{"compound": "α-cristobalite SiO2 (101) with 4.9 Q3 silanols/nm², after 4.9 HCl/nm² was added", "system": "one impact of a neutral 25 eV Ar atom, incident along the normal, aimed at a point 0.1 Å from the highest Si atom, on a line that passes 1.42 Å from Cl 2.3 Å above the top and 0.07 Å from H 0.8 Å above the top, slab at 0 K, depths below the host's highest atom, negative above it", "method": "r2SCAN molecular dynamics", "remark": "the total energy wasn't well conserved; one trajectory, not a mean", "kinetic energy of the impinging particle at a simulation time of 1.2 fs [eV]": 25.00, "kinetic energy of the impinging particle at a simulation time of 7.1 fs [eV]": 24.89, "kinetic energy of the impinging particle at a simulation time of 13 fs [eV]": 24.14, "kinetic energy of the impinging particle at a simulation time of 19 fs [eV]": 21.15, "kinetic energy of the impinging particle at a simulation time of 24 fs [eV]": 17.33, "kinetic energy of the impinging particle at a simulation time of 26.7 fs [eV]": 16.15}
{"compound": "reconstructed F-terminated a-Al2O3 surface", "system": "one impact of a neutral 35 eV Ar atom, incident along the normal, aimed at a point 0.1 Å from the highest Al atom, on a line that passes 0.84 Å from F 1.3 Å above the top and 0.10 Å from Al at the top, slab at 0 K, depths below the host's highest atom, negative above it", "method": "r2SCAN molecular dynamics", "remark": "one trajectory, not a mean; a learned potential made the glass", "kinetic energy of the impinging particle at a simulation time of 1 fs [eV]": 35.02, "kinetic energy of the impinging particle at a simulation time of 6 fs [eV]": 34.87, "kinetic energy of the impinging particle at a simulation time of 11 fs [eV]": 33.32, "kinetic energy of the impinging particle at a simulation time of 16.1 fs [eV]": 25.67, "kinetic energy of the impinging particle at a simulation time of 18.2 fs [eV]": 21.30, "kinetic energy of the impinging particle at a simulation time of 22.9 fs [eV]": 16.00}
{"compound": "MoS2 in the monolayer limit", "system": "one impact of a neutral 5 eV O atom, incident along the normal, aimed at a point 0.1 Å from the highest Mo atom, on a line that passes 1.77 Å from S at the top and 1.80 Å from S at the top, slab at 0 K, at the moment of the greatest force on the projectile", "method": "r2SCAN molecular dynamics", "remark": "the total energy wasn't well conserved; one trajectory, not a mean", "projectile kinetic energy [eV]": 0.26}
{"compound": "rearranged amorphous Si3N4 with F and NH", "system": "one impact of a neutral 5 eV O atom, incident along the normal, aimed at a point 0.1 Å from the highest Si atom, on a line that passes 0.69 Å from F 0.6 Å above the top and 0.10 Å from Si 0.8 Å below the top, slab at 0 K, depths below the host's highest atom, negative above it", "method": "r2SCAN molecular dynamics", "remark": "the total energy wasn't well conserved; one trajectory, not a mean; a learned potential made the glass", "kinetic energy of the impinging particle at a simulation time of 67.2 fs [eV]": 0.95, "kinetic energy of the impinging particle at a simulation time of 70.2 fs [eV]": 0.38, "kinetic energy of the impinging particle at a simulation time of 121.2 fs [eV]": 0.42, "kinetic energy of the impinging particle at a simulation time of 143.7 fs [eV]": 0.31, "kinetic energy of the impinging particle at a simulation time of 181.2 fs [eV]": 0.40, "kinetic energy of the impinging particle at a simulation time of 257.7 fs [eV]": 0.22}
{"compound": "O/Mo(110) (2×1), θ = 0.5 ML, threefold-hollow adsorption", "system": "one impact of a neutral 50 eV Ar atom, incident along the normal, on a line that passes 0.72 Å from O 1.1 Å above the top and 0.97 Å from Mo 0.1 Å below the top, slab at 0 K, depths below the host's highest atom, negative above it", "method": "r2SCAN molecular dynamics", "remark": "one trajectory, not a mean", "kinetic energy of the impinging particle at a simulation time of 41.2 fs [eV]": 6.67, "kinetic energy of the impinging particle at a simulation time of 52.5 fs [eV]": 6.73, "kinetic energy of the impinging particle at a simulation time of 63 fs [eV]": 6.92, "kinetic energy of the impinging particle at a simulation time of 85.4 fs [eV]": 7.08, "kinetic energy of the impinging particle at a simulation time of 96.5 fs [eV]": 7.08}
{"compound": "surface obtained by adding 13.5 F atoms per nm² to pristine Si(100) with tilted dimers in p(2×2) order", "system": "one impact of a neutral 50 eV Ar atom, incident along the normal, aimed at a point 0.1 Å from the highest Si atom, on a line that passes 1.30 Å from F 0.8 Å above the top and 1.50 Å from F 0.6 Å above the top, slab at 0 K, depths below the host's highest atom, negative above it", "method": "r2SCAN molecular dynamics", "remark": "one trajectory, not a mean", "kinetic energy of the impinging particle at a simulation time of 0.8 fs [eV]": 50.03, "kinetic energy of the impinging particle at a simulation time of 5 fs [eV]": 49.85, "kinetic energy of the impinging particle at a simulation time of 9.2 fs [eV]": 48.09, "kinetic energy of the impinging particle at a simulation time of 13.6 fs [eV]": 39.44, "kinetic energy of the impinging particle at a simulation time of 19 fs [eV]": 10.06, "kinetic energy of the impinging particle at a simulation time of 20.2 fs [eV]": 5.27}
{"compound": "free h-BN monolayer in vacuum", "system": "one impact of a neutral 15 eV Ar atom, incident along the normal, aimed at a point 0.1 Å from the highest B atom, on a line that passes 0.10 Å from B at the top and 1.38 Å from N at the top, slab at 0 K, depths below the host's highest atom, negative above it", "method": "r2SCAN molecular dynamics", "remark": "one trajectory, not a mean", "kinetic energy of the impinging particle at a simulation time of 91.5 fs [eV]": 0.89, "kinetic energy of the impinging particle at a simulation time of 121.1 fs [eV]": 0.90}
{"compound": "amorphous HfO2 with 6.7 OH per nm²", "system": "one impact of a neutral 25 eV Ar atom, incident along the normal, on a line that passes 1.81 Å from H 0.8 Å below the top and 1.95 Å from O 1.2 Å below the top, slab at 0 K, depths below the host's highest atom, negative above it", "method": "r2SCAN molecular dynamics", "remark": "the total energy wasn't well conserved; one trajectory, not a mean; a learned potential made the glass", "kinetic energy of the impinging particle at a simulation time of 1.2 fs [eV]": 25.01, "kinetic energy of the impinging particle at a simulation time of 7.1 fs [eV]": 24.94, "kinetic energy of the impinging particle at a simulation time of 13 fs [eV]": 24.49, "kinetic energy of the impinging particle at a simulation time of 19 fs [eV]": 23.47, "kinetic energy of the impinging particle at a simulation time of 25.1 fs [eV]": 22.74, "kinetic energy of the impinging particle at a simulation time of 31.2 fs [eV]": 21.68}